Sr₂Pt₃AgAl₄ in P4̄m2, No. 115 by WC => density of states within about 0.4 eV of the Fermi level 0.535 states/eV per atom
Mn₂Bi₃ in R3̄c, No. 167, (101̄1) surface, 8.5 Å film by r²SCAN => surface energy 0.56 J/m2
LaRuPdSi2 in I-4m2 by GGA-PBEsol => energy of formation -0.91 eV/atom
Mn₂Co₃Si in Cmmm, No. 65 by HSE => calculated band gap 0.00 eV
Ge₁₃Si₃ in Cm, No. 8, substitutional Mn on the Si site (site 2 of 3), 1 in 12 by PET-OMat-S (machine-learned potential) => substitution energy 1.65 eV
ScTiRh in P4/nmm, No. 129, substitutional Fe on the Rh site, 1 in 8 by r²SCAN => lattice constant a 3.063 Å, lattice constant c 11.25 Å, mean distance from the doped site to its 13 nearest neighbours 2.832 Å, change in volume per atom -0.642 %
Hf₂MoPd in P4/mmm, No. 123, (110) surface, 7.0 Å film by GGA-PBEsol => work function 4.34 eV
Sc6WSb2 in P-62m by r²SCAN => lattice constant a 7.602 Å, lattice constant c 4.126 Å, density 5.606 g/cm³, mean distance to the nearest neighbour 2.879 Å, shortest distance between two atoms 2.742 Å
Cs₃SbTe₃ in R3m, No. 160, substitutional Zn on the Sb site, 1 in 4 by r²SCAN => net spin moment of the cell 1 μB, largest spin moment on one atom 0.113 μB
Rh₂Al₅ in P6₃/mmc, No. 194, substitutional Pd on the Al site (next to 8 Al and 4 Rh), 1 in 20 by GGA-PBEsol => substitution energy 0.04 eV
Hf₃Ti₂S₂Se₈ in C2/m, No. 12 by r²SCAN+D3(BJ) => lattice constant a 13.65 Å, lattice constant b 3.651 Å, lattice constant c 14.11 Å, density 6.271 g/cm³, mean distance to the nearest neighbour 2.547 Å, β of the conventional cell 90.97 °
LaMn₃Ge₂ in P6₃/mmc, No. 194 by WC => density of states within about 0.4 eV of the Fermi level 1.018 states/eV per atom, spin polarisation near the Fermi level -31.13 %, largest spin moment on one atom 2.782 μB
PtNi₂B in Cmcm, No. 63 by PBEsol+DMFT => largest lasting moment of a d shell in the paramagnet 0.078 μB, largest instantaneous moment of a d shell 1.027 μB, mass enhancement of the quasiparticles 1.333
rock-salt barium polonide, (110) surface, 5.0 Å film by r²SCAN => ionization energy 4.49 eV
Cs2HOCl in P21/m by GGA-PBEsol => volume 27.4 Å³/atom
Co₃Si in P6₃/mmc, No. 194, substitutional Re on the Co site, 1 in 18 by r²SCAN (remark: doubtful: a missing or small moment may come from starting with too little spin, or none) => lattice constant a 4.931 Å, lattice constant c 3.942 Å
MgVGe in P4/nmm, No. 129, neutral native Ge interstitial, 24-atom cell by GGA-PBEsol => density of states within about 0.4 eV of the Fermi level 0.390 states/eV per atom
Ba₃EuTi₄O₁₀ in I4/mmm, No. 139 by r²SCAN => energy of formation -3.14 eV/atom
MgRh₃B in Pm3̄m, No. 221, neutral B-on-Rh antisite, 35-atom cell, from the pure elements by HSE (remark: doubtful: it includes the strain energy of another functional's geometry) => defect formation energy 1.20 eV
diamond cubic tin, substitutional Al impurity, 6.25% Al by r²SCAN => density of states within about 0.4 eV of the Fermi level 0.186 states/eV per atom
TiVW₄N₆ in Pm, No. 6, neutral C at an interstitial site, 24-atom cell by r²SCAN => density of states within about 0.4 eV of the Fermi level 0.361 states/eV per atom
Zr₈Au in I4/mmm, No. 139 by GGA-PBEsol => volume 21.4 Å³/atom
Pd₂Ge in P31m, No. 157, substitutional Bi on the Ge site (site 1 of 2), 1 in 9 by r²SCAN => density of states within about 0.4 eV of the Fermi level 0.207 states/eV per atom
Ga₂AlNP₂ in I4̄m2, No. 119, (100) surface, 7.3 Å film by AM05 (remark: doubtful: it includes the strain energy of another functional's geometry) => surface energy 0.83 J/m2
6H-barium titanate, substitutional Ru on the Ti site (site 1 of 2), 1 in 6 by GGA-PBEsol => net spin moment of the cell 2.001 μB, largest spin moment on one atom 1.324 μB
MgCrPd₆ in P4/mmm, No. 123, neutral Pd monovacancy (next to 4 Cr and 8 Pd), 32-atom cell by r²SCAN => mean outward shift of the defect site's first shell of neighbours -0.052 Å, largest shift of a host atom 0.076 Å
Hg2GeSe4 in I-4, Ga substituting for Hg (site 2 of 2), 1 in 10 by N12 (remark: doubtful: it includes the strain energy of another functional's geometry) => substitution energy -0.28 eV
NiAgCu2In2 in P3m1, Au substituting for Ag, 1 in 6 by r²SCAN => lattice constant a 4.430 Å, lattice constant c 5.415 Å, mean distance from the doped site to its 14 nearest neighbours 2.868 Å, change in volume per atom 0.003 %
PtCuAl6 in P4/mmm, neutral Al-on-Pt antisite, 32-atom cell by DFT-LDA => density of states within about 0.4 eV of the Fermi level 0.314 states/eV per atom
Mg₄In₅Ga in P4/mmm, No. 123, (101) surface, 12.8 Å film by HSE (remark: doubtful: the cells may differ in a second way, such as a distortion that only some of them made, so their differences needn't come from the stated change) => work function 3.70 eV
Ti₂MnPt₂CuAl₂ in P4̄m2, No. 115, neutral Pt monovacancy (site 2 of 2), 32-atom cell, from the pure elements by HSE (remark: doubtful: it includes the strain energy of another functional's geometry) => defect formation energy 4.15 eV
AlB2 in P6/mmm, (11-20) surface, 6.0 Å film by r²SCAN+D3(BJ) => work function 4.93 eV